Calculated properties

When the reaction Hf(MeCp)2Me(OMe) → Hf(MeCp)2(OMe)* + Me* (Hf(MeCp)2Me(OMe) = methoxo(methyl)bis(methylcyclopentadienyl)hafnium) at a full inhibitor layer of butylphosphonic acid (bound by BuPO3H2 → PC4H10O3* + ½ H2; 5.7 per nm²) on clean Ru(0001) (1.57 nm² cell, gas at 10 Pa) is calculated with transition-state theory on optB88-vdW//r²SCAN+rVV10 (remark: not checked against measurements; a surface atom is drawn up, over an unknown barrier; from a constrained structure, not a true saddle; the final products' energy is unknown; the reference layer relaxed to a lower form; the top may be a constrained point on the way into the layer; with estimated vibrations), the log10 of the net turnover frequency in s⁻¹ at 150 °C, neglecting competing reactions is -76.5, the log10 of the net turnover frequency in s⁻¹ at 250 °C, neglecting competing reactions is -62.8 and the log10 of the net turnover frequency in s⁻¹ at 350 °C, neglecting competing reactions is -53.4.
When ZrO₂ in the P21/c phase with Ge/(total cations) = 12.5% and the dopants filling adjacent cation sheets one at a time perpendicular to the polar cell's a axis (stress-free, Zr28Ge4O64 cell) is calculated with r²SCAN (remark: not checked against measurements), the orientationally averaged ε_∞ is 4.82.
When the gas-phase reaction GeMe3(CH2Ph) → GeMe3 + CH2Ph is calculated with a collision-limit estimate on PBE0-D3(BJ) (remark: not checked against measurements), the log₁₀ of the upper-bound high-pressure-limit rate coefficient in s⁻¹ at 200 °C is -11.1, the log₁₀ of the upper-bound high-pressure-limit rate coefficient in s⁻¹ at 300 °C is -5.7 and the log₁₀ of the upper-bound high-pressure-limit rate coefficient in s⁻¹ at 400 °C is -1.9.
We ran r²SCAN+rVV10 on the reaction Sr* + 2 F* + 2 Al(CH3)3(g) → Sr vacancy + Sr(CH3)2(g) + 2 AlF(CH3)2(g) at a top Sr atom (originally bonded to 7 F) on SrF₂ (111) (1.29 nm² cell) (remark: this method missed its lab check on which materials etch) and found that its overall ΔE per removed atom is 8.11 eV.
We ran transition-state theory on r²SCAN+rVV10 on the reaction GeH4(g) + Cl* → H* + GeH3Cl(g) (exchange with a surface group; the two bonds swap partners) at a surface Ge atom on Cl/Ge(001)-(2×1) (2.56 nm² cell) (remark: not checked against measurements) and found that its log₁₀ of the rate of crossing the barrier from the gas, per free site, in s⁻¹, at p = 1 Torr and T = 300 °C is -7.3, its log₁₀ of the rate of crossing the barrier from the gas, per free site, in s⁻¹, at p = 1 Torr and T = 400 °C is -5.8 and its log₁₀ of the rate of crossing the barrier from the gas, per free site, in s⁻¹, at p = 1 Torr and T = 500 °C is -4.6.
When the electron-attachment-induced cleavage of vapor-phase Si(SiH₃)Cl₃ into neutral Si(SiH₃)Cl₂ and the atomic chlorine anion is calculated with PBE0-D3(BJ)//ωB97X-D3(BJ) (remark: not checked against measurements), the 0 K thermochemical limit for the reaction is 0.97 eV.
We ran a mean-field microkinetic model on rev-vdW-DF2 (worse than guessing on published processes) on the (EtCp)Ir(CHD)/HI/H₂ thermal ALD process for Ir on Ir(111) (doses: 10 Pa for 2 s then 100 Pa for 10 s then 100 Pa for 10 s, with 5 s purges, chd: 1,3-cyclohexadiene) (remark: this model missed its lab check; the model has no sink for the precursor's carbon, so any that stays limits growth; by-products leave only because the model's crowding weakens their binding; self-limited growth, with solid C favoured) and found that its net Ir deposition per ALD cycle at 400 °C is 0.83 atoms/nm².
When an ordered monolayer of the thiol C6H5F9S (R-SH → RS* + ½ H2, R = 1H,1H,2H,2H-perfluorohexyl) on bare Cu(111) (3.04 molecules per nm², 1 per cell) is calculated with r²SCAN+rVV10 on rev-vdW-DF2 geometries (remark: not checked against measurements; without the metal adatoms that real thiolates bind), the SAM formation energy per molecule vs the unfunctionalized surface and gas-phase precursor (negative if exothermic) is -1.90 eV.
We ran GGA-PBEsol on F migration by the interstitial mechanism in zinc-blende SiGe (space group F-43m) (an ordered alloy, path: the lowest for long-range travel, charge -1) (remark: not checked against measurements) and found that its lowest principal component of the activation elastic dipole tensor, transition state minus the orientation average of the ground state (positive if the crystal expands) is -5.9 eV, its ΔP_2 (ΔP_1 ≤ ΔP_2 ≤ ΔP_3), principal values of the saddle-point elastic dipole minus the orientation-averaged ground-state dipole, positive = expansive is -0.2 eV and its largest eigenvalue of ΔP_ij = P_ij(saddle) − ⟨P_ij(ground state)⟩ averaged over orientations (positive for lattice expansion) is 7.9 eV.
When ZrO₂:Pb (Pca2₁, 9.38% cation-site substitution, 4.69% of O sites vacant for charge balance) (stress-free, one quasi-random Zr29Pb3O61 cell, uniform polarization reversal with the polar and spacer layers swapping roles) is calculated with HSE06 on r²SCAN+rVV10 geometries (remark: not checked against measurements), the activation barrier for ferroelectric switching is 41.8 meV per formula unit.
When Cs adatom on free-standing 1H-MoS₂ monolayer with a θ = 21.8° 5-7 tilt GB featuring Mo-Mo bonds is calculated with r²SCAN+rVV10 (remark: this method missed its lab check), the binding strength at the deepest site, measured from the isolated atom (positive if bound) is 3.64 eV, the relative energy of the permeation transition state (reference: isolated atom) is 4.56 eV, the relative energy of the deepest site (zero: Cs atom in its bulk) is -2.86 eV, the energy at the through-sheet saddle point with respect to bulk cesium is 5.33 eV, the ΔE at the most stable site, relative to an adatom on the defect-free sheet is -1.46 eV and the relative energy of the pass-through transition state (zero: adatom on pristine sheet) is 6.73 eV.
When a neutral Pb atom on Si's site in clean Si(001) 2×1 (2.36 nm² cell) is calculated with r²SCAN+rVV10, the d_avg of the Pb–host bonds with Pb in atomic layer 6 is 2.58 Å and the mean length of the Pb atom's bonds to the host (in the ninth atomic layer) is 2.57 Å.
We ran LC-ωPBE-D3(BJ)/SMD//B3LYP-D4 on Hf–N bond breaking by HF(aq) aided by H₃O⁺(aq) at an oxidized hafnium nitride surface (cluster model: Hf(OH)₃-NH₂) (3 further explicit waters, etchant at 1 mol/L, its parts already together, a path on which the metal first binds the new group) (remark: this method missed its lab check; the change with temperature is unreliable; the metal has fewer neighbors than in many solids, so may react far more easily than its film; the metal may hold too few waters; ωB97M-V's barriers on metals are below measured ones) and found that its decadic logarithm of the Eyring–Polanyi rate per bond in s⁻¹ at 80 °C with the pre-formed etchant complex at 1 mol dm⁻³ is 4.3.
When free-standing monolayer h-BN with one H-functionalized pore (six-atom ring vacancy, one H at each of the 6 rim sites) and a single NO molecule on the sheet (at the transition state for passing through) is calculated with HSE06-D3(BJ) on r²SCAN+rVV10 geometries (remark: the molecule can also react with the sheet), the net spin magnetic moment μ_s is 1 Bohr magnetons and the calculated zone-center energy gap in a periodic sheet of 72 atoms is 2.60 eV.
We ran ωB97M-V//ωB97X-D3(BJ) on gaseous Sn(O)H⁺ (rearranged, cation of: hydridooxotin) and found that its spin multiplicity of the ground state is 1.
When zinc blende GaN with In on 33.3% of the cation sites (stress-free, one quasi-random Ga32In16N48 cell) is calculated with GGA-PBEsol (remark: not checked against measurements), the energy difference from the wurtzite phase, E − E_wurtzite is 9.1 meV per formula unit.
When the gas-phase dissociation BCl(NMe3) → B(NMe3) + Cl is calculated with CCSD(T)//ωB97X-D3(BJ) (remark: not checked against measurements), the D_0 is 4.84 eV.
When the reaction Si-Si + H2 → Si-H + H-Si of one molecule with one Si-Si bond in hydrogenated a-Si containing 10 atomic percent hydrogen (represented by H₁₂Si₁₀₈) (at one 2.34 Å bond picked for a low transition state, with the attacked Si bonded to 4 Si, and the leaving Si to 4 Si at angles of 93°, 104° and 139° to the bond) is calculated with r²SCAN+rVV10 (remark: a learned potential made the glass; some cells of the glass have a lower form), the ZPE correction to the energy of the reactant complex (relative to the isolated molecule and pristine glass) is 0.09 eV and the ZPE correction to the reaction energy (from the gas-phase molecule and pristine glass) is 0.14 eV.
We ran rev-vdW-DF2 on Mn5Si3-type Ti₅Si₃ and found that its formation energy per atom is -0.77 eV per atom. Experiment gives Ti5Si3 (P63/mcm) a formation enthalpy of -579 kJ/mol (hexagonal).
When Sb on Si's site next to interstitial C in diamond cubic Si (space group Fd-3m) (charge -1, atom: C with 3 Si at 1.77 to 1.79 Å, part of the defect) is calculated with PBEsol ΔSCF on r²SCAN geometries (remark: such values missed their lab check; one k-point can split like atoms by about 0.3 eV), the C 1s core-level binding energy shift relative to substitutional C on the Si site in charge state 0 is -2.68 eV.
We ran PBE0-D3(BJ)/SMD//B3LYP-D4 with no outer waters on the ligand substitution [Ni(H₂O)₆]²⁺ + C₄H₄O₆²⁻ ⇄ [Ni(C₄H₄O₆)(H₂O)₅]⁰ + H₂O in aqueous medium (ligand, in any protonation state: L-tartrate) (remark: the same calculation in ωB97M-V/SMD missed its lab check; the method's mean absolute error on like measurements is 8.8 log units) and found that its log₁₀ K_bind (25 °C) is 10.5.
When the argon–zirconium neutral-atom pair in isolation (lowest electronic state found, relative to the separate atoms) is calculated with scalar-relativistic PBE0 (remark: not checked against measurements), the pair interaction energy at an interatomic distance of 2 Å is 2.954 eV, the pair interaction energy at an interatomic distance of 2.2 Å is 1.329 eV, the pair interaction energy at an interatomic distance of 2.4 Å is 0.549 eV, the pair interaction energy at an interatomic distance of 2.6 Å is 0.223 eV, the pair interaction energy at an interatomic distance of 2.8 Å is 0.093 eV and the pair interaction energy at an interatomic distance of 3 Å is 0.042 eV.
We ran r²SCAN on an O atom (bonded to 4 In; to 4 In and 1 Zn without the defect; 2.82 Å from the defect) at an O vacancy holding one H (charge +1; as H on metal; the missing O was bonded to 2 In, 1 Ga and 1 Zn; nearest metals Zn at 2.0 Å, In at 2.1 Å, Ga at 2.3 Å, In at 2.5 Å and Zn at 3.2 Å) in amorphous InGaZnO_x (In/Ga/Zn molar ratio 3/1/2) (remark: such values missed their lab check; a learned potential made the glass) and found that its NQCC C_Q for ¹⁷O is -2.41 MHz and its asymmetry η_Q of the quadrupole coupling tensor is 0.04.
When a 3-layer stack of H-MoTe2 in AbA BcB CaC stacking (sites lettered from the bottom, anions in capitals, doped by two symmetric gates, carriers at 300 K, atoms held fixed, steps are vacuum above minus below, each extrapolated to the plane midway between the outermost atoms) is calculated with LDA (remark: the same calculation in r2SCAN+rVV10 missed its lab check), the potential step at a p-type carrier density of 3×10¹³ cm⁻² is -64.8 mV, the potential step at a p-type carrier density of 1×10¹³ cm⁻² is -104.4 mV, the potential step at a p-type carrier density of 0.3×10¹³ cm⁻² is -127.3 mV, the electrostatic potential difference across the undoped stack is -139.2 mV, the electrostatic potential step at n_e = 0.3×10¹³ cm⁻² is -130.4 mV and the electrostatic potential step at n_e = 1×10¹³ cm⁻² is -111.3 mV.